PtCoCu₄Ni₂ (P4/mmm, #123)
functional: revPBE
electronic density of states near the Fermi level (within about 0.4 eV): 1.142 states/eV per atom
near-EF spin polarization: -50.82 %
largest on-site spin moment: 1.752 μ_B

MgHfSi₂O₇ (C2, #5)
functional: DFT (PBE)
cell length a: 6.579 Å
unit-cell edge length b: 8.512 Å
c lattice constant: 4.761 Å

AlBN2 (P3m1), neutral H interstitial, 36-atom cell
functional: DFT (PBEsol)
maximum change in position of a host atom: 1.379 Å

Mo2Se3Te (Pmn21), neutral Se interstitial, 24-atom cell, from the pure elements
functional: MACE-MPA-0+D3(BJ) (machine-learned potential)
remark: doubtful: the cells may differ in a second way, such as a distortion that only some of them made, so their differences needn't come from the stated change
formation energy: 1.75 eV

ScGeBiTe4 (R3m), sheet, 1 layer
functional: r²SCAN+rVV10
remark: doubtful
electron affinity (EA): 3.72 eV

Hf₂ZrS₆ (C2/m, #12), 2D slab, 1-layer
functional: PBE+D3(BJ)
remark: doubtful
conduction-band effective mass: 0.45 m₀

HfSnO₄ (Cmmm, #65), (100) surface plane, 6.7 Å thick film
functional: DFT-LDA
γ_surf: 1.09 J/m^2

Ru₂IrCo (I4/mmm, #139)
functional: DFT (PBE)
ΔEf: 0.07 eV/atom

Sr₂FeH₆ (Fm3̄m, #225), (111) surface plane, 8.6 Å thick film
functional: HSE06 hybrid DFT
remark: doubtful
E_vac − E_VBM: 3.75 eV

L12 TiPd₃, Zr(Ti), 1/8 substitution
functional: DFT (PBEsol)
cell length a: 3.882 Å
mean distance between the dopant and its 12 nearest neighbours: 2.777 Å
ΔV/V (per-atom volumes): 1.021 %

Ga₃Al₂P₃As₂ (Cm, #8), Se(As) (next to 3 Al and 1 Ga), 1/6 substitution
functional: PET-MAD-S 1.6 (machine-learned potential)
substitution energy E_sub: -0.37 eV

dimolybdenum nitride (P6₃/mmc, #194)
functional: DFT (PBE)
electronic density of states near the Fermi level (within about 0.2 eV): 0.823 states/eV per atom

Mg₃ZnCd₂S₃Se₃ (P31m, #157)
functional: r²SCAN+D3(BJ)-ATM
volume per atom: 24.4 Å³ per atom

W2MoS3O6 (Cmmm)
functional: DFT (PBE)
volume per atom: 18.6 Å³ per atom

α-cristobalite silicon(IV) oxide (P4₁2₁2, #92), (001) surface plane, 8.8 Å thick film
functional: DFT (PBEsol)
γ_surf: 2.05 J/m^2
measured: SiO2 (phase not stated): mean surface energy 0.287 J/m²

Hf₂Ta₃NbC₆ (Pm, #6), B(C) (site 2 of 6), 1/12 substitution
functional: DFT (PBEsol)
substitution energy E_sub: 0.48 eV

sodium bismuth disulfide (R3̄m, #166), Sᵢ (q = 0), cell size N_atoms = 28
functional: DFT (PBEsol)
maximum change in position of a host atom: 0.872 Å

cubic lithium iodide
functional: DFT (PBEsol)
cell length a: 5.902 Å
D_calc: 4.323 g/cm³
mean nearest-neighbour distance: 2.951 Å
minimum interatomic distance: 2.951 Å
measured: a = 6.01 Å (rock salt), density 4.1 g/cm³

indium monoantimonide-I, (110) surface plane, 7.0 Å thick film
functional: DFT (PBE)
calculated bandgap energy: 0.33 eV
measured: bulk InSb (sphalerite, F-43m): band gap 0.18 eV (at Γ)

tetradymite-type Bi₂SeTe₂, 2D slab, 1-layer
functional: r2SCAN meta-GGA
electron affinity (EA): 4.47 eV

VSnS₄ (P2/m, #10), 2D slab, N = 2 layers
functional: PBE+D3(BJ)
cleavage energy Ecl: 0.43 J/m^2

cuprite red copper oxide
functional: HSE06 hybrid DFT
calculated widest band gap in the vicinity of the Fermi level: 2.101 eV
calculated electronic gap between occupied and empty levels: 2.101 eV
measured: band gap 2.1 eV (cuprite)

ScGaAlN3 (Imm2), (010) surface, 6.6 Å film
functional: DFT-LDA
electron affinity (EA): 3.05 eV

dicopper antimonide (P4/nmm, #129)
functional: MACE-MPA-0 (machine-learned potential)
ΔEf: 0.02 eV/atom
measured: formation enthalpy -12.6 kJ/mol (298 K)